Calculations on Cr6PdS8 (R-3, No. 148) with DFT (r2SCAN) yield an electron effective mass mn* (density of states) of 4.9 mₑ, an effective conduction band density of states (300 K) of 2.7e+20 per cm³, a spacing of the two lowest conduction bands in the spin channel of the CBM of 0.00 eV, a hole effective mass mp* of 1.0 mₑ, an effective hole mass for density of states calculations of 1.0 mₑ and a hole effective density of states (Nv) at 300 K of 2.5e+19 per cm³. Calculations on Mn2K3Cl2F5 (I4/mmm, No. 139) with hybrid DFT (HSE06) yield a size of the largest magnetic moment inside any manganese atomic sphere of 4.21 μB. Calculations on SrCaNiWO6 (Pc) with hybrid DFT (HSE06) yield a size of the largest magnetic moment inside any nickel atomic sphere of 1.72 μB. Calculations on Bi2SnIn (P4/mmm, No. 123) with r2SCAN+rVV10 yield a λ_dip (reflectance) of 550 nm and a dip reflectivity R_dip of 77 %. Calculations on iridium-193 Mössbauer spectra of CuIrHf2 (P2_1/m, No. 11) with DFT (r2SCAN) yield an isomeric shift of iridium referred to Ir metal of 2.32 mm/s. Calculations on Sn2Au2Mg2Sr (R-3m, No. 166) with DFT (r2SCAN) yield a B0 of 56 GPa. With DFT (r2SCAN), we obtain for Pd2ScLa (R-3m, No. 166) a La-5d N(EF) per eV per La atom of 1.07, a La-4f N(EF) per eV per La atom of 0.095, a Sc-3d N(EF) per eV per Sc atom of 1.01 and a Pd-4d N(EF) per eV per Pd atom of 0.11. With DFT (r2SCAN), we obtain for Ga5PdBa2 (Cmcm, No. 63) a λ_dip (reflectance) of 440 nm and a dip reflectivity R_dip of 51 %. Calculations on Mn11TiZr (Cm, No. 8) with DFT (r2SCAN) yield a DOS at the Fermi level of 0.47 per eV per atom. With DFT (r2SCAN), we obtain for ThH2S3O12 (P-1, No. 2) a modulus of hydrostatic compression of 40.6 GPa. Calculations on Fe2V3SbP6O24 (P1, No. 1) with hybrid DFT (HSE06) yield a theoretical bandgap of 3.04 eV. With r2SCAN+rVV10, we obtain for SnAgSe (P2_1/c, No. 14) an average imaginary part of the interband relative permittivity (800–2500 nm) of 7.7. Calculations on InNi4La2Sb3 (P-4m2, No. 115) with DFT (r2SCAN) yield a color coordinate L* of 73, an a* of 0.00, a CIELAB yellow-blue coordinate b* of 7 and a chroma (C*ab) of 7. Calculations on Ir4Ba2Si5 (Cmcm, No. 63) with DFT (r2SCAN) yield a formation energy of -0.83 eV per atom. Calculations on Ir4ZrMg3 (Im-3m, No. 229) with DFT (r2SCAN) yield a ⟨q_Bader⟩(Mg) of 1.62 e, a ⟨q_Bader⟩(Zr) of 1.74 e and a ⟨q_Bader⟩(Ir) of -1.65 e. With r2SCAN+rVV10, we obtain for C3H6ClN3 (P2_1/c, No. 14) a formation energy of -0.16 eV per atom.